Crystal & Symmetry & Case & Method & Remark & Surface energy [J/m²] \\
\hline
PdSn & Pnma & (110) slab, film thickness 5.0 Å & r2SCAN+SOC & doubtful: it includes the strain energy of another functional's geometry & 1.0 \\
LaCo2Zn5 & Immm & (010) surface, 10.8 Å film & HSE12s & doubtful: it includes the strain energy of another functional's geometry & 1.2 \\
Pb3S2Se & P21/m & (010) surface, 6.0 Å film & r2SCAN & - & 0.1 \\
CuBO2 & I-42d & (110) surface, 15.2 Å film & PBEsol & - & 0.5 \\
RhAl3S6 & R-3 & (11-20) slab, film thickness 9.0 Å & PBEsol & - & 0.8 \\
ScAgSn & P-6m2 & (11-20) slab, film thickness 4.7 Å & PBEsol & - & 1.1 \\
SrMgAu5 & I-4m2 & (100) surface, 10.7 Å film & PBEsol & - & 1.1 \\
BaAu2SnS4 & I222 & (010) surface, 7.7 Å film & r2SCAN+SOC & doubtful: it includes the strain energy of another functional's geometry & 0.1 \\